Task: estimate the r2SCAN result for tetragonal CsK<sub>4</sub>CuO<sub>2</sub>Se (#123) (-0.75% [001] uniaxial strain).
Answer: softest optical mode frequency at q = 0 (negative if unstable) 51.85 cm^-1, average ε<sub>∞</sub> 3.200 and directionally averaged long-wavelength refractive index 1.789

Task: estimate the PBEsol result for double perovskite strontium aluminum tantalate (#225) (pressurized to 10 GPa).
Answer: softest optical mode frequency at q = 0 (negative if unstable) -60.87 cm^-1

Task: estimate the PBEsol result for monoclinic SnPbMg<sub>2</sub>SeTe<sub>3</sub> (#6).
Answer: softest optical mode frequency at q = 0 (negative if unstable) 31.62 cm^-1

Task: estimate the r2SCAN result for tetragonal Y<sub>4</sub>Au<sub>3</sub>Cd (#123) (in the unit cell of Y<sub>4</sub>Au<sub>3</sub>Zn).
Answer: softest optical mode frequency at q = 0 (negative if unstable) 41.80 cm^-1

Q: What does HSE06 give for Hf2Ti2O (P-3m1)?
A: The softest optical mode frequency at q = 0 (negative if unstable) is 78.56 cm^-1.

Q: What does PET-MAD-S 1.6 (machine-learned potential) give for monoclinic Sr<sub>2</sub>SbSnBi (#11)?
A: The softest optical mode frequency at q = 0 (negative if unstable) is 36.02 cm^-1.

Q: What does r2SCAN give for LuNi2Si2 (I4/mmm) (-2% uniaxial strain along [100])?
A: The softest optical mode frequency at q = 0 (negative if unstable) is 140.8 cm^-1.

Task: estimate the r2SCAN result for trigonal Pb<sub>2</sub>SnSTe<sub>2</sub> (#156) (-0.8% (0001) biaxial strain).
Answer: softest optical mode frequency at q = 0 (negative if unstable) 33.81 cm^-1

Q: What does PBEsol give for rhombohedral YInTe<sub>2</sub> (#166)?
A: The softest optical mode frequency at q = 0 (negative if unstable) is 59.31 cm^-1.

Q: What does HSE06 give for tetragonal TaAu (#123)?
A: The softest optical mode frequency at q = 0 (negative if unstable) is 107.8 cm^-1.

Q: What does PET-OMAD-S (machine-learned potential) give for tetragonal Sr<sub>2</sub>PdAg (#123)?
A: The softest optical mode frequency at q = 0 (negative if unstable) is 65.33 cm^-1.

Q: What does r2SCAN give for orthorhombic AlSn<sub>3</sub>Cu<sub>2</sub> (#42) (ε = -3.6% along [010], all other strain components zero)?
A: The softest optical mode frequency at q = 0 (negative if unstable) is 77.98 cm^-1.

Q: What does PET-MAD-S 1.6 (machine-learned potential) give for Fr5CuO2Te (P4/mmm) (-3% biaxial strain in the (110) plane, other dimensions held)?
A: The softest optical mode frequency at q = 0 (negative if unstable) is 16.24 cm^-1.

Task: estimate the HSE06 result for TiOsCoGa (F-43m).
Answer: softest optical mode frequency at q = 0 (negative if unstable) 217.4 cm^-1

Q: What does HSE06 give for orthorhombic Ru<sub>3</sub>CN<sub>2</sub> (#38)?
A: The softest optical mode frequency at q = 0 (negative if unstable) is -141.8 cm^-1.

Q: What does PBEsol give for TiV2Rh9 (P-3m1)?
A: The softest optical mode frequency at q = 0 (negative if unstable) is 105.5 cm^-1.